Compound	Space group	Case	Functional	Result
Ti2Rh	I4/mmm	-3% uniaxial strain along [001]	revTPSS	density of states within about 0.2 eV of the Fermi level 0.495 states/eV per atom; mean Fermi velocity 3.929 10⁵ m/s; energy relative to the unstrained cell 9.614 meV/atom; uniaxial stress, positive in tension -6.080 GPa
Ti4Mo3Cu	Pmmm	-	r²SCAN+rVV10	volume 15.2 Å³/atom